DFT results

According to AM05, ordered Sr0.5Ca0.5Sb2 (P-1, #2) (remark: doubtful: it includes the strain energy of another functional's geometry) has a formation energy per atom of -0.64 eV per atom.

At the PBEsol level, CrRu2In (R-3m) (remark: not the ground state) shows a lattice parameter a of 4.332 angstrom, a unit-cell edge length c of 10.66 angstrom, a crystal density of 10.62 g cm⁻³ and an avg. NN distance rNN of 2.653 angstrom.

Experimentally, NiSi2 (Fm-3m) has a formation enthalpy of -86.5 kJ/mol (298 K). According to r²SCAN+rVV10, NiSi2 (nickel disilicide) (Pnnm, #58) has a formation energy per atom of -0.17 eV per atom.

At the r²SCAN level, KPt2As2 (I4/mmm, #139) (on the lattice of KCo2As2) (remark: without LO-TO splitting) shows a top zone-centre optical mode of 266 cm^-1.

At the BLYP level, Ca4OS3 (Pmn2_1, #31) (+3.6% shear strain between [100] and [010]) shows a computed energy band gap of 3.03 eV.

According to LAK, BeCuAgSnTe4 (I-4, #82) (remark: doubtful: it includes the strain energy of another functional's geometry) has a formation energy per atom of -0.20 eV per atom.

According to PBEsol, PtAu5 (Cmmm, #65) has a V/N of 16.6 Å³ per atom.

At the GW (G₀W₀@PBE) level, Li7TaO6 (R3, #146) shows a computed smallest valence-to-conduction band gap at the same k-point of 6.963 eV.

According to PBEsol, ordered W0.5Mo0.5Si (P-6m2, #187) has a V/N of 14.6 Å³ per atom.

According to HSE06, wurtz-stannite Cu2CdSiSe4 (+1% uniaxial strain along [100]) (remark: without LO-TO splitting) has a top zone-centre optical mode of 426 cm^-1.

According to r²SCAN, SrRuP (P4/nmm, #129) (-2.4% biaxial strain in the (001) plane, other dimensions held) has a density of states within about 0.2 eV of the Fermi energy of 0.506 states/eV per atom, an E_strain of 17.30 meV/atom and a ⟨σ∥⟩ (tension positive) of -4.957 GPa.

At the r²SCAN level, In2AlN2P (P3m1, #156) shows a formation energy per atom of -0.33 eV per atom.

At the PBEsol level, niobium gallium carbide MAX phase (P6_3/mmc, #194) (-0.75% biaxial strain in the (0001) plane) (remark: without LO-TO splitting) shows a top zone-centre optical mode of 663 cm^-1.

According to r²SCAN+D3(BJ), H2InI3Br2 (P1, #1) has a formation energy per atom of -0.60 eV per atom.

According to HSE06, Cs4ZnP2 (R-3m, #166) has a formation energy per atom of -0.41 eV per atom.

At the PBE0 level, ordered Sc0.5Al0.5N (R3m, #160) (at 12 GPa) shows a computed smallest valence-to-conduction band gap at the same k-point of 5.182 eV.